Cu2TlAlSe3S (space group #1) by PBEsol -> E_form -0.43 eV atom⁻¹
intermetallic TaPd3 (space group #139), keeping the TaNi3 lattice by PBEsol -> density of states within about 0.2 eV of the Fermi energy 0.288 states/eV per atom, ⟨v_F⟩ 6.249 10⁵ m/s, orientationally averaged unscreened plasma frequency 5.228 eV, in-plane Drude plasma frequency 5.450 eV, Drude plasma energy ħω_p along the c axis 4.754 eV, ⟨ρλ⟩ (orientational average) 12.67 10⁻¹⁶ Ω m²
Ga2AlB2N5 (space group #160) by PET-OMat-S (machine-learned potential) -> bulk elastic modulus 219 GPa
Ba2CaCdC4O12 (space group #6) by PBEsol (remark: doubtful) -> reciprocal of the direction-averaged inverse hole effective mass 2.481 m_e